{"compound": "BeGeP2", "space_group": "I-42d", "method": "DFT-HSE06", "calculated minimum direct band gap [eV]": 1.92}
{"compound": "Pb3TiO6", "space_group": "R3", "method": "DFT-HSE06", "calculated minimum direct band gap [eV]": 2.82, "bandgap calculated with spin–orbit coupling (SOC) [eV]": 2.75}